Within r²SCAN, CuMgO2 (space group I41/amd) is found to have a linear pressure coefficient of Eg of 0.8 meV/GPa, a calculated band gap volume deformation potential of -0.11 eV, a calculated aV (lowest direct gap) of -0.61 eV, a logarithmic volume derivative of the magnetic moment of 0.07 and a bulk modulus of elasticity of 139 GPa. B5 Cu1 Lu1 O10 (space group Ibam) was studied in r²SCAN, where its linear pressure coefficient of Eg equals -9.5 meV/GPa, its calculated band gap volume deformation potential equals 1.03 eV, its calculated aV (lowest direct gap) equals 1.05 eV, its logarithmic volume derivative of the magnetic moment equals 0.06 and its bulk modulus of elasticity equals 108 GPa.